{"formula": "TiSi2(BH4)4F8", "sg": "F-43m", "xc": "hybrid DFT (HSE06)", "theoretical least direct gap [eV]": 5.40}